Calculated properties

Crystal, Case, Method, Remark, ΔE‡_elec(gas) contribution to ΔG‡ (25 °C) [kJ/mol], Continuum solvation contribution to the Gibbs energy of activation at 25 °C [kJ/mol], ΔZPE term of the free-energy barrier ΔG‡ at 25 °C [kJ/mol], Thermal enthalpy part of the Gibbs energy barrier at 25 °C [kJ/mol], "Entropic component of the activation free energy (−TΔS, 25 °C) [kJ/mol]"
the aqueous cleavage of the Si-O bond of Si(OH)3-OSi(OH)3 (a cluster model of SiO2) by H3PO4, "1 further explicit water, etchant at 1 mol/L, associative path", ωB97M-V/SMD//B3LYP-D4, this method missed its lab check, 170.6, -88.7, -6.9, -1.8, 3.4
the aqueous cleavage of the In-O bond of In(OH)2(H2O)-OIn(OH)2(H2O) (a cluster model of In2O3) by H2O2 (keeping its O-O bond), "3 further explicit waters, etchant at 1 mol/L, a path on which the metal first binds the new group", ωB97M-V/SMD//B3LYP-D4, "this method missed its lab check; the metal has fewer neighbors than in many solids, so may react far more easily than its film; the metal may hold too few waters; ωB97M-V's barriers on metals are below measured ones; forms with a further bridge, which can be much lower, were left out", 28.0, 2.4, 3.6, -3.7, 8.1